DFT results

We ran r2SCAN on MgTe7 [C2] and found that its net magnetic moment μ is 0.00 Bohr magnetons per atom. When tetragonal Os4Ga2Al2Ge3 [P-4c2] is calculated with r2SCAN, the shear elastic modulus is 107 GPa and the Young's modulus (Y) is 273 GPa.